First-principles data

LDA gives substitutional Cr on the Ru site in Ru-Al compound Ru$_{2}$Al$_{3}$ (I4/mmm, tetragonal) (1-in-10 replacement) a density of states within about 0.4 eV of the Fermi energy of 0.327 states/eV per atom, a DOS spin polarization near E$_{F}$ of -2.71 %, a cell spin magnetic moment of 3 μB and a highest spin magnetic moment among all atomic sites of 2.551 μB. HISS predicts that substitutional Ti on the Ta site (site 2 of 2) in hafnium tantalum niobium carbide (HfTaNbC$_{3}$) (P4mm, tetragonal) (1-in-8 replacement) has a density of states within about 0.4 eV of the Fermi energy of 0.223 states/eV per atom. GAM predicts that a neutral Ca vacancy (next to 1 Ga and 7 Zn) in Ca6Zn5Ga (Cmmm) (36-atom cell) has a density of states within about 0.4 eV of the Fermi energy of 0.642 states/eV per atom. HSE12 predicts that substitutional K on the Sr site (15-fold site) in Sr-Cu-Al compound Sr$_{3}$Cu$_{4}$Al$_{2}$ (C2/m, monoclinic) (1-in-9 replacement) has a density of states within about 0.4 eV of the Fermi energy of 0.387 states/eV per atom. r2SCAN gives Cr substituting for Si (site 1 of 2) in Pt2Si (P-62m) (16.7% Cr) (remark: doubtful: it relaxed to a cell whose proportions differ from the given one's by over 8%) a density of states within about 0.4 eV of the Fermi energy of 0.407 states/eV per atom, a DOS spin polarization near E$_{F}$ of 35.04 %, a cell spin magnetic moment of 3.13 μB and a highest spin magnetic moment among all atomic sites of 3.114 μB. HSEsol predicts that La substituting for Sr in SrMg11Pt (C2/m) (1 in 4) has a density of states within about 0.4 eV of the Fermi energy of 0.426 states/eV per atom. r2SCAN gives substitutional Ru on the Co site (12-fold site) in Co-Al compound Co$_{2}$Al$_{5}$ (P6$_{3}$/mmc, hexagonal) (1-in-8 replacement) a density of states within about 0.4 eV of the Fermi energy of 0.334 states/eV per atom. MS-B86bl predicts that substitutional La on the Ti site (site 2 of 2) in D024 TiPt$_{3}$ (1-in-8 replacement) has a density of states within about 0.4 eV of the Fermi energy of 0.458 states/eV per atom. r2SCAN+D4 gives the Ag-Al compound Ag$_{4}$Al$_{3}$ (Immm, orthorhombic) a density of states within about 0.4 eV of the Fermi energy of 0.252 states/eV per atom. optB88-vdW predicts that Zr4RuPd (P4/mmm) has a density of states within about 0.4 eV of the Fermi energy of 0.807 states/eV per atom. HSE06 predicts that Pb substituting for Ta (next to 8 Nb) in Ta4Nb5 (P-3m1) (1 in 16) has a density of states within about 0.4 eV of the Fermi energy of 1.008 states/eV per atom. HISS predicts that Ta2V (P4/mmm) has a density of states within about 0.4 eV of the Fermi energy of 1.004 states/eV per atom.